With ωB97M-V//r2SCAN+rVV10, we obtain for H2 adsorbed on a full inhibitor layer of CF3COOH (bound by CF3COOH + OH* → C2O2F3* + H2O; 3.6 per nm²) on a-Al2O3 (7.2 OH/nm²) (1.11 nm² of surface per supercell) (remark: r2SCAN+rVV10 missed its lab check on layers' densities and losses; one patch of a glass that a learned potential made; the slab has a lower form) a molecular adsorption energy (negative if bound) of -0.17 eV.